Simulation summary

crystal, symmetry, case, functional, remark, "calculated direct gap Eg,dir [eV]"
CaY2As2, P4/mbm, "(101) surface, 10.5 Å film", HSE06, doubtful: the gap is so narrow that the bands may be crossed or inverted, 0.143